[DFT (r2SCAN)] niobium nitride [No. 187], Ti diffusion by exchange with a vacancy, on the Nb sublattice, in a pair with one Nb vacancy (remark: not checked against measurements; activation energies built on it missed their lab check): migration barrier (within the (001) plane) = 2.94 eV, upper bound on the migration barrier (in all three dimensions) = 3.44 eV, top of the highest hop in which the guest moves (above the lowest guest-vacancy pair) = 2.34 eV
[ωB97M-V/SMD//B3LYP-D4] first intermediate in the aqueous cleavage of the Ge-N bond of GeF3-NHGe(OH)3 (a cluster model of the oxidised surface of a nitride of Ge) by F⁻, 3 further explicit waters, etchant at 1 mol/L, associative path; at this point: adduct: Ge-N Wiberg bond order (bond to the leaving group) = 0.84, intrinsic atomic orbital charge on the central Ge = 1.85 e, intrinsic atomic orbital charge on the leaving N = -1.10 e